First-principles data

Within SCAN+rVV10, NbWZr2S8 [P3m1, #156] (at p = 0.5 GPa) is found to have a DOS near E_F (about ±0.4 eV) of 0.318 states/eV per atom.

Within DFT (r2SCAN), MnAl [Pm-3m, #221] (↑↑ spin arrangement) is found to have a DOS near E_F (about ±0.4 eV) of 0.513 states/eV per atom, a spin polarization ratio near the Fermi energy of -37.78 % and a largest on-site spin moment of 3.253 μB. Experiment gives MnAl (τ, P4/mmm) an ordered moment of 1.94 μB (for Mn).